| Compound | System | Method | Remark | Segregation energy from the sixth atomic layer to the second atomic layer (a fourfold site) (negative if favourable) [eV] | Segregation energy from the sixth atomic layer to the second atomic layer (a threefold site) (negative if favourable) [eV] | E_seg, 6th → 4th layer (negative if favorable) [eV] |
|---|---|---|---|---|---|---|
| (111)A-oriented GaAs with a clean 2×2 surface | neutral C atom on As's site, 1.66 nm² cell | HSE06-D3(BJ)//r2SCAN+rVV10 | r2SCAN+rVV10 missed its lab check; a carrier lies partly on the slab's underside; its electronic state is in doubt | -0.04 | 0.10 | 0.14 |
| clean GaAs(001)-(2×4)β2 | neutral Al atom on Ga's site, 2.55 nm² cell | HSE06-D3(BJ)//r2SCAN+rVV10 | r2SCAN+rVV10 missed its lab check | 0.01 | 0.26 | 0.00 |